Formula, System, Method, Remark, Result
solution-phase exchange [MoO2(C6H4O2)(OH)(H2O)]⁻ + C6H6O2 ⇄ [MoO2(C6H4O2)(C6H5O2)(H2O)]⁻ + H2O (solvent: water), "ligand, in any protonation state: catecholate", PBE0-D3(BJ)/SMD//B3LYP-D4 with no outer waters, "not checked against measurements, and ωB97M-V/SMD's mean absolute error on binding constants is 9.3 log units", log Keq at 25 °C 0.8
α-aluminum(III) oxide, "Ir at an interstitial site, charge 0, spin 1/2, about C1 symmetry, nucleus: Al with 6 O at 1.85 to 1.97 Å, 4.11 Å from the atom with the most spin", DD-PBE0 on HSE06 geometries, this charge is never the stable one, ²⁷Al quadrupolar coupling constant 1.94 MHz; Voronoi spin population of the atom 0.006 electrons